We ran GGA-PBEsol on AsIn2Sb (#160) and found that its volume is 31.4 Å³/atom.
When AuBe5-type HfNi5 (-1.5% uniaxial strain along [110]) is calculated with SevenNet-0 (machine-learned potential), the volume is 12.3 Å³/atom.